Simulation summary

The (100) surface of GdCuAs2 (space group P4/nmm) (5.9 Å film) was studied in DFT-PBE, where its surface energy equals 1.14 J/m2.

ordered In₀.₅Ga₀.₅P₀.₅Sb₀.₅ (11-20) (space group No. 160) (8.4-Å-thick slab) was studied in DFT-PBEsol, where its surface energy equals 0.32 J/m2.

Within DFT-PBE, rock salt indium nitride (110) (space group No. 225) (9.8-Å-thick slab) is found to have a surface energy of 1.45 J/m2.

Within DFT-PBEsol, a (010)-oriented surface of scandium indium nitride Sc₂InN₃ (space group No. 71) (9.2-Å-thick slab) (remark: doubtful: it includes the strain energy of another functional's geometry) is found to have a surface energy of 1.13 J/m2.

The (010) surface of Fe3NiSi2 (space group Amm2) (5.8 Å film) was studied in PET-OMat-S (machine-learned potential), where its surface energy equals 1.52 J/m2.

A (11-20)-oriented surface of Th-Cd compound ThCd₂ (space group No. 191) (12.6-Å-thick slab) was studied in PET-MAD-S 1.6 (machine-learned potential), where its surface energy equals 1.14 J/m2.

The (100) surface of Ru2GeSi (space group P21) (14.3 Å film) was studied in DFT-PBEsol, where its surface energy equals 2.06 J/m2.

Within DFT-PBE, chalcopyrite zinc germanium phosphide (110) (space group No. 122) (3.9-Å-thick slab) is found to have a surface energy of 0.57 J/m2.

A (11-20)-oriented surface of potassium lutetium tetrafluoride (KLuF₄) (space group No. 166) (7.8-Å-thick slab) was studied in DFT-PBEsol, where its surface energy equals 0.36 J/m2.

A (110)-oriented surface of Mn-Zn-Al compound Mn₂ZnAl (space group No. 123) (5.8-Å-thick slab) was studied in PET-OMat-S (machine-learned potential), where its surface energy equals 1.67 J/m2.

Within DFT (LDA), HfTi₂N₂O (110) (space group No. 107) (8.6-Å-thick slab) is found to have a surface energy of 1.51 J/m2.

Within DFT-PBE, hexagonal molybdenum phosphide (11-20) (6.5-Å-thick slab) is found to have a surface energy of 2.30 J/m2.

C54-titanium disilicide (100) (4.8-Å-thick slab) was studied in DFT-PBE (remark: doubtful: it includes the strain energy of another functional's geometry), where its surface energy equals 1.96 J/m2.

Within SevenNet-l3i5 (machine-learned potential), titanium dioxide-B (100) (5.8-Å-thick slab) (remark: doubtful: a label or description may not fit the structure that was computed) is found to have a surface energy of 1.25 J/m2. When TiO2 (rutile, P42/mnm) is measured, the mean surface energy is 2.2 J/m² (surface enthalpy).

Within DFT-PBE, Hf₃TiCN₃ (110) (space group No. 99) (6.8-Å-thick slab) is found to have a surface energy of 1.42 J/m2.

PbCdSeTe (11-20) (space group No. 160) (6.5-Å-thick slab) was studied in PET-MAD-S 1.6 (machine-learned potential), where its surface energy equals 0.25 J/m2.